formula	space group	case	method	remark	result
single Cl adatom on a freestanding 1T-HfSe2 monolayer	-	-	HSE06	-	preferred charge state when the Fermi level lies at the middle of the band gap -1 e; highest accessible stable charge state q 1 e; most negative stable charge state -1 e
amorphous Si3N4 surface with 4.3 NH2 nm⁻² and 4.3 NH nm⁻²	-	reaction N-H* + SiMe(NMe2)3 → N-SiMe(NMe2)2* + HNMe2 (SiMe(NMe2)3 = tris(dimethylamino)(methyl)silane), 1.16 nm² cell, gas at 10 Pa	transition-state theory on ωB97M-V//r²SCAN+rVV10	not checked against measurements; its edge-sharing tetrahedra may be unusually reactive; one patch of a glass that a learned potential made; the slab has a lower form	−kB d ln k_des/d(1/T) of the gaseous product at 250 °C 0.40 eV; log10 k_des (k_des in s⁻¹) for the gaseous product at 250 °C 12.3
stack of α-In2Se3 (fourfold side down), α-In2Se3 (fourfold side up) and α-In2Se3 (fourfold side down) (bottom to top) in AbBcA BaCcB CaAbC stacking	-	sites lettered from the bottom, anions in capitals	r²SCAN+rVV10	not checked against measurements	calculated band-gap energy 0.85 eV
hydrolysis of the Si-Si bond in Si(SiH3)2(OH)-SiH3 (a cluster model of silicon) in aqueous solution	-	2 further explicit waters, in pure water, direct path with no adduct	DLPNO-CCSD(T)/CBS//B3LYP-D4 plus ωB97M-V/SMD solvation	this method missed its lab check	free energy of the pre-reaction complex with respect to the isolated reactants at 25 °C 18.6 kJ mol⁻¹; activation free energy with respect to the isolated reactants at 25 °C (Si–Si scission with Si–O formation and 4 H transfers) 136.9 kJ mol⁻¹; ΔGPC relative to isolated reactants (T = 25 °C) -65.0 kJ mol⁻¹
one K atom on defect-free freestanding single-layer 1T-ZrS2	-	-	HSE06+rVV10 on r²SCAN+rVV10 geometries	the same calculation in r2SCAN+rVV10 missed its lab check	maximum binding energy over all sites, relative to the free atom (positive = bound) 2.84 eV
gaseous V(O)H3	-	name: trihydridooxovanadium	B2GP-PLYP-D3(BJ)//ωB97X-D3(BJ)	not checked against measurements; spin-contaminated	VIE 12.08 eV
amorphous In-Zn-O with In:Zn = 1:5	-	O atom (bonded to 1 In and 3 Zn; 3.99 Å from the defect) at interstitial H (charge -1; as a hydroxyl; nearest metals In at 2.3 Å, Zn at 2.4 Å, Zn at 2.5 Å, Zn at 2.5 Å and Zn at 2.6 Å)	r²SCAN	not checked against measurements; a learned potential made the glass; metals trap two of the electrons, and in HSE06 such forms are almost never as stable as charge +1; without the cell's charged background, about 0.2 eV higher per unit of positive charge; with the core hole its sign may differ	initial-state oxygen 1s core-electron binding energy minus its mean value in the film without defects -0.26 eV; ΔEB(O 1s, initial state) with respect to the same site in the defect-free cell 0.02 eV
(111)-oriented bixbyite In2O3 with a bare surface	-	O atom (in C2H3O2; bonded to C, and to In of the surface; one of 2 alike) of reacted acetic acid (split into C2H3O2 (on In) and H (on O)), coverage 0.56 per nm²	HSE06 ΔSCF on r²SCAN+rVV10 geometries	not checked against measurements; other products may be lower	O 1s CLS vs. C-bonded O in gas-phase AcOH -1.19 eV
non-crystalline SiCN hydrogenated to 39 at.% H (cell formula Si36N22C28H54)	-	one HF molecule, at one cell's bottleneck, centred 2.02 Å from the nearest atom of the undisturbed glass, closest contact H to H 1.86 Å	r²SCAN on r²SCAN+rVV10 geometries	not checked against measurements; the glass is a bond-switching model; for the intact gas, which may also react with the glass; a lower path may be missing	permeation activation energy EP (maximum along the most favorable pathway through the glass, measured from the free gas) -0.08 eV; energy barrier for diffusion along the easiest path through the glass (highest point minus lowest-energy site) 0.51 eV
amorphous Ga2O3	-	O atom (neighbours Ga at 1.86 Å (which has 4 O), Ga at 1.89 Å (5 O), Ga at 1.94 Å (5 O)), defect-free, quenched sample 1	HSE06 ΔSCF on r²SCAN geometries	not checked against measurements; a learned potential made the glass	ΔBE(O 1s) relative to the O mean in the defect-free film 0.38 eV
pristine Rh(111)	-	C atom (bonded to H, O and 2 C) of intact adsorbed AlMe2(OiPr), coverage 1.01 per nm²	r²SCAN on r²SCAN+rVV10 geometries	partly dissociated, with a bond stretched by over 18%; at best metastable, as a reacted form is lower	net Bader charge of the carbon atom in the ground state 0.52 e; final-state Bader charge of C, including the core-hole charge -0.57 e; ΔN_Bader of the adsorbate (core-hole state minus ground state, overestimates charge transfer) 0.48
diamond cubic Si	Fd-3m	Ir on Si's site, charge +1, no free-carrier scattering, 1e20 defects/cm³	HSE06 (partly with r²SCAN force constants) + T-matrix and Boltzmann transport	the same calculation in r2SCAN missed its lab check on dopants that give free carriers; from a small supercell, whose images affect the defect strongly	relative reduction in κph (300 K) 65 %; increase in inverse thermal conductivity at 300 K 11 m K/kW
GaN (wurtzite), B content 20.8% of cation sites	-	stress-free, one quasi-random Ga38B10N48 cell	LDA	not checked against measurements; functionals disagree widely	thickness coupling coefficient kt² 1.2 %
alpha-quartz SiO2	-	arsenic on the silicon site next to boron on the silicon site (As_Si–B_Si), in its lowest form at each charge	DD-r²SCAN	not checked against measurements	charge-state +1 relaxation volume, Fermi level pinned to the valence band edge -21.4 Å3; ΔV_rel (q = +1, EF = EC) -0.7 Å3
tetragonal (P42/nmc) Hf0.5Zr0.5O2 with Sc on 6.25% of the cation sites and compensating vacancies on 1.56% of the O sites	-	clamped to the polar phase's (001) plane at -2% biaxial strain, in its own lowest orientation, one quasi-random Hf15Zr15Sc2O63 cell	r²SCAN	the same calculation in r2SCAN+rVV10 missed its lab check	film energy relative to the polar orthorhombic phase (Pca2_1) film 31.2 meV per formula unit
polar Pca2₁ phase of Hf0.5Zr0.5O2 with 3.12 cat.% Ca and compensating vacancies on 1.56% of O sites	-	(111) film at +1% biaxial strain, one quasi-random Zr16Hf15CaO63 cell, lowest unconstrained path found for polarization reversal in 32 formula units	r²SCAN+rVV10	-	transition-state cell volume normalised by the number of cation sites 33.77 Å3; calculated band-gap energy (at the transition state) 4.48 eV
F_O defect in a-In-Ga-O (In/Ga = 3/1)	-	at an O site originally bonded to Ga at 1.91 Å, In at 2.20 Å, In at 2.21 Å, In at 2.33 Å	HSE06 (relaxed in HSE06)	a learned potential made the glass; not checked against measurements; one site in one model	O vacancy filling energy relative to ½F2 (q = 0 empty, q = +1 filled, EF at the CBM, negative if exothermic) -4.65 eV; O vacancy filling energy relative to ½F2 (q = +2 empty, q = +1 filled, EF at the CBM, negative if exothermic) -3.85 eV
RuCpEt(CO)2 adsorbed on hydroxylated monoclinic HfO2(-111), with 2.3 terminal OH and 2.3 bridging OH per nm²	-	coverage 0.76 per nm², intact	HSE06-D3//r²SCAN+rVV10	not checked against measurements	ΔE_ads (negative means binding) -1.30 eV
ZrO2 with the monoclinic P21/c structure and 6.25% cationic substitution by Ge	-	clamped to the polar phase's (001) plane at +3% biaxial strain, in its own lowest orientation, one quasi-random Zr30Ge2O64 cell	r²SCAN+rVV10	-	average effective coordination number of Ge 5.0; average first-shell bond length of Ge 1.893 Å; average effective coordination number of Zr 6.4; average first-shell bond length of Zr 2.137 Å; average effective coordination number of O 3.2; average first-shell bond length of O 2.120 Å
elementary step *CH3CCHC → *CH2CCHC + *H on the Ni/Si-terminated (010) facet of NiSi in the cell setting with b < a < c	-	-	rev-vdW-DF2	not checked against measurements	ΔrE for separately adsorbed species 0.21 eV
gaseous Zn(NHMe)2	-	name: bis(methylamido)zinc	ωB97M-V//ωB97X-D3(BJ)	-	proportion of N 2p character in the vertically ionised molecular orbital 83 %; proportion of H 1s character in the vertically ionised molecular orbital 11 %; root-mean-square radius of the orbital emptied on vertical ionisation 1.4 Å
gaseous ReBr3	-	name: rhenium tribromide	ωB97M-V//ωB97X-D3(BJ)	-	change in cation energy upon geometry optimization from the neutral structure -0.55 eV; energy change on structural relaxation of the anion after vertical electron attachment -0.36 eV
elementary step CH2CH* + * → C2H2* + H* on Mo5Si3(110) with Si termination	-	-	harmonic transition-state theory on optB88-vdW//rev-vdW-DF2	the same calculation in rev-vdW-DF2 missed its lab check on barriers; the barrier may be too low, as DFT didn't follow the whole path	log10 kf(200 °C) in s⁻¹ 5.6; log10 kf(300 °C) in s⁻¹ 6.9; log10 kf(400 °C) in s⁻¹ 7.7; log10 kb (s⁻¹ per site, unit coverages) at 300 °C 3.4
amorphous Al2O3 with 7.2 OH per nm²	-	bis(ethylbenzene)molybdenum adsorbed on a full inhibitor layer of acetic acid (bound by AcOH + OH* → C2H3O2* + H2O; 5.4 per nm²), 1.11 nm² cell	transition-state theory on HSE06-D3(BJ)//r²SCAN+rVV10	not checked against measurements; one patch of a glass that a learned potential made; the reference layer relaxed to a lower form; the slab has a lower form; with estimated vibrations	Arrhenius desorption activation energy of the intact molecule at 250 °C 0.68 eV; log10 of the rate constant for non-dissociative desorption in s⁻¹ at 150 °C 10.4; log10 of the rate constant for non-dissociative desorption in s⁻¹ at 250 °C 11.9; log10 of the rate constant for non-dissociative desorption in s⁻¹ at 350 °C 13.0